DFT results

* MgO(100) after 2.8 per nm² O-to-2 Cl replacements on the bare surface, recoil ejection of Mg from the surface, Mg kicked along the outward surface normal with 11.14 eV, bonded by 1 Mg-O and 3 Mg-Cl bonds, 0.40 Å beneath the topmost atom, 1.41 nm² supercell, T = 0 K, single trajectory: r²SCAN molecular dynamics F_restoring on Mg at t = 50.97 fs 1.53 eV/Å, F_restoring on Mg at t = 64.21 fs 1.33 eV/Å, F_restoring on Mg at t = 77.35 fs 0.63 eV/Å, F_restoring on Mg at t = 95.06 fs 0.29 eV/Å